DFT results

Mo, spin-orbit: if heavy | phonons alone in r²SCAN, at 300 K | r2SCAN electron-phonon resistivity at 300 K, SOC-corrected where applicable 5.47 μΩ cm | electronic mean free path ℓ at T = 300 K from r²SCAN, with any spin–orbit coupling correction included 13.1 nm